r²SCAN+D3(BJ) gives ordered Ta₀.₅Nb₀.₅S₂ (No. 10) a mass density of 5.619 g cm⁻³, an average nearest-neighbor distance of 2.463 angstrom, an average nearest-neighbor distance around Ta (CN = 6) of 2.461 angstrom and an average nearest-neighbor distance around Nb (CN = 6) of 2.476 angstrom.
r2SCAN predicts that Al₈N₄AsP₃ (No. 8) has a mass density of 3.080 g cm⁻³, an average nearest-neighbor distance of 2.021 angstrom, a unit-cell parameter a of 11.10 angstrom, a lattice constant b of 6.877 angstrom, a unit-cell parameter c of 8.326 angstrom and a β (conventional cell) of 131.8 deg.
r2SCAN gives GaFe₃N₄ (No. 215) a mass density of 6.113 g cm⁻³, an average nearest-neighbor distance of 1.853 angstrom, a unit-cell parameter a of 4.303 angstrom, an average nearest-neighbor distance around Ga (CN = 4) of 1.929 angstrom and an average nearest-neighbor distance around Fe (CN = 4) of 1.842 angstrom.
r2SCAN predicts that Mg₄ZnHg₃F₈ (No. 166) has a mass density of 5.670 g cm⁻³, an average nearest-neighbor distance of 2.272 angstrom, a unit-cell parameter a of 6.156 angstrom, a unit-cell parameter c of 24.53 angstrom, an average nearest-neighbor distance around Hg (CN = 12) of 3.353 angstrom and an average nearest-neighbor distance around Zn (CN = 12) of 3.353 angstrom.
r2SCAN predicts that Mg₃Cd₂BeS₃Te₃ (No. 8) has a mass density of 4.065 g cm⁻³, an average nearest-neighbor distance of 2.451 angstrom, a unit-cell parameter a of 15.87 angstrom, a lattice constant b of 4.260 angstrom, a unit-cell parameter c of 9.823 angstrom and a β (conventional cell) of 104.9 deg.
r2SCAN predicts that Ca₂Y₃LuO₈ (No. 8) has a mass density of 5.525 g cm⁻³, an average nearest-neighbor distance of 2.240 angstrom, a unit-cell parameter a of 10.94 angstrom, a lattice constant b of 3.286 angstrom, a unit-cell parameter c of 10.86 angstrom and a β (conventional cell) of 90.20 deg.
PBEsol predicts that Mn₃ReAu₄Ga₈ (No. 42) has a mass density of 11.42 g cm⁻³, an average nearest-neighbor distance of 2.559 angstrom, a unit-cell parameter a of 5.640 angstrom, a lattice constant b of 12.98 angstrom, a unit-cell parameter c of 13.48 angstrom and an average nearest-neighbor distance around Mn (CN = 12) of 2.707 angstrom.
r2SCAN predicts that Ta₂NbW₁₃ (No. 38) has a mass density of 18.13 g cm⁻³, an average nearest-neighbor distance of 2.751 angstrom, a unit-cell parameter a of 6.382 angstrom, a lattice constant b of 9.035 angstrom, a unit-cell parameter c of 9.036 angstrom and an average nearest-neighbor distance around Ta (CN = 8) of 2.784 angstrom.
PBEsol gives Pd₃Al (No. 127) a mass density of 10.07 g cm⁻³, an average nearest-neighbor distance of 2.593 angstrom, a unit-cell parameter a of 5.386 angstrom, a unit-cell parameter c of 7.872 angstrom and an average nearest-neighbor distance around Pd (CN = 12) of 2.737 angstrom.
r2SCAN predicts that W₄Ta₃Mo₉ (No. 221) has a mass density of 13.80 g cm⁻³, an average nearest-neighbor distance of 2.748 angstrom, a unit-cell parameter a of 6.364 angstrom, an average nearest-neighbor distance around Mo (CN = 8) of 2.754 angstrom and an average nearest-neighbor distance around Ta (CN = 8) of 2.761 angstrom.
PBEsol predicts that VFe₄S₄ (No. 87) has a mass density of 5.926 g cm⁻³, an average nearest-neighbor distance of 2.211 angstrom, a unit-cell parameter a of 8.259 angstrom, a unit-cell parameter c of 3.308 angstrom, an average nearest-neighbor distance around V (CN = 7) of 2.391 angstrom and an average nearest-neighbor distance around Fe (CN = 7) of 2.370 angstrom.
r2SCAN gives MnSn4Te4Se (I4) a mass density of 6.141 g cm⁻³, an average nearest-neighbor distance of 2.880 angstrom, a unit-cell parameter a of 9.748 angstrom, a unit-cell parameter c of 6.369 angstrom, an average nearest-neighbor distance around Te (CN = 6) of 3.148 angstrom and an average nearest-neighbor distance around Se (CN = 6) of 3.046 angstrom.